{"formula": "hydroxylated α-cristobalite SiO2(101) with 4.9 single silanols per nm²", "case": "reaction O-Mn(C5H5)* + N2H4 → O-Mn(NHNH2)* + CpH (co-reactant's ligand exchange; following O-H* + MnCp2 → O-Mn(C5H5)* + CpH; the grafted Mn is bonded to one O and one OH of the surface), 1.63 nm² supercell", "xc": "r2SCAN+rVV10", "remark": "not checked against measurements; the reference surface isn't in its lowest form", "adsorption energy prior to reaction, negative for binding [eV]": -1.08, "ΔE_rxn from the separated reactants to the separated products, at the most favourable site found [eV]": 0.95}